| crystal | case | functional | remark | segregation energy from substitutional solution in the RhAl bulk (negative when the solute is bound) [eV] |
|---|---|---|---|---|
| Mg substituting for Rh at the Σ5 (310)[001] symmetric tilt grain boundary in RhAl with the CsCl structure | replacing the most tightly squeezed rhodium atom, one solute atom for every 0.84 nm² | DFT-r2SCAN | not checked against measurements | -0.20 |